Calculated properties

| compound | symmetry | case | method | result |
|---|---|---|---|---|
| yttrium manganese nitride Y₄MnN₅ | Cmcm, No. 63 | - | r2SCAN meta-GGA | theoretical band gap 0.00 eV |
| In₃As₅F₁₂ | Cc, No. 9 | start: HSE06 | G₀W₀@HSE06 | least direct gap by G0W0 from HSE06 4.24 eV; excess of the least direct gap over the band gap by G0W0 from HSE06 0.03 eV |